Task: estimate the GGA-PBEsol result for the (112̄0) facet of trigonal In₃PSb₂ (space group P3̄m1, trigonal) (6.0 Å film).
Answer: density of states within about 0.2 eV of the Fermi level 0.464 states/eV per atom

Q: What does GGA-PBEsol give for a slab model of the (010) surface of Ga₃PtRu₂ (about 13 Å thick ({110} on the underlying cubic axes), with Cu for the outermost Ru) (remark: doubtful)?
A: The density of states within about 0.2 eV of the Fermi level is 0.443 states/eV per atom.

Task: estimate the SG4 result for the (010) surface of Pd5Au2Zn2 (space group C2/m) (4.0 Å film).
Answer: density of states within about 0.2 eV of the Fermi level 0.588 states/eV per atom

Q: What does r²SCAN give for the (010) surface of La3Y2Au3 (space group Immm) (8.0 Å film)?
A: The density of states within about 0.2 eV of the Fermi level is 1.243 states/eV per atom.

Q: What does v2-sregTM give for the (010) facet of monoclinic Al₅Ti (space group C2/m, monoclinic) (8.5 Å film)?
A: The density of states within about 0.2 eV of the Fermi level is 0.507 states/eV per atom.

Task: estimate the GGA-PBEsol result for the (001) facet of tetragonal Pt₂Rh₅ (space group I4/mmm, tetragonal) (13.4 Å film).
Answer: density of states within about 0.2 eV of the Fermi level 1.339 states/eV per atom

Task: estimate the HSE06 result for the (100) facet of tetragonal NiFeHfSi₂ (space group I4̄m2, tetragonal) (5.5 Å film).
Answer: density of states within about 0.2 eV of the Fermi level 0.386 states/eV per atom, spin polarisation near the Fermi level 27.27 % and largest spin moment on one atom 2.596 μB

Task: estimate the r²SCAN result for the (110) surface of CaMgLaAg (space group P4mm) (5.3 Å film).
Answer: density of states within about 0.2 eV of the Fermi level 0.855 states/eV per atom

Q: What does HSE06 give for the (100) facet of orthorhombic TiNi (space group Pnma, orthorhombic) (10.2 Å film)?
A: The density of states within about 0.2 eV of the Fermi level is 0.355 states/eV per atom.

Q: What does r²SCAN give for the (0001) surface of TaCo3 (space group P63/mmc) (8.2 Å film)?
A: The density of states within about 0.2 eV of the Fermi level is 0.776 states/eV per atom, the spin polarisation near the Fermi level is -60.39 % and the largest spin moment on one atom is 1.408 μB.

Task: estimate the r2SCAN+SOC result for the (110) facet of monoclinic In₂ZnPd₈ (space group C2/m, monoclinic) (3.9 Å film).
Answer: density of states within about 0.2 eV of the Fermi level 0.509 states/eV per atom

Task: estimate the GGA-PBEsol result for the (100) surface of Cu2P (space group P4/nmm) (10.9 Å film).
Answer: density of states within about 0.2 eV of the Fermi level 0.364 states/eV per atom

Task: estimate the GGA-PBEsol result for the (010) facet of monoclinic LaBa₃O₄ (space group C2/m, monoclinic) (9.4 Å film).
Answer: density of states within about 0.2 eV of the Fermi level 0.354 states/eV per atom

Task: estimate the vdW-DF3-opt2 result for tetragonal SnAg₃La₄ (space group I4/mmm, tetragonal).
Answer: density of states within about 0.2 eV of the Fermi level 1.176 states/eV per atom

Task: estimate the mBEEF result for the (100) surface of ZrPt7Ge2 (space group I4/mmm) (6.0 Å film).
Answer: density of states within about 0.2 eV of the Fermi level 0.506 states/eV per atom

Task: estimate the GGA-PBEsol result for trigonal Sn₄CuAuCo₂ (space group P3̄m1, trigonal).
Answer: density of states within about 0.2 eV of the Fermi level 0.604 states/eV per atom, shear modulus (Hill average) 47.98 GPa, Young's modulus (Hill average) 126.7 GPa, elastic constant C11 165.5 GPa, elastic constant C12 98.43 GPa and elastic constant C13 81.58 GPa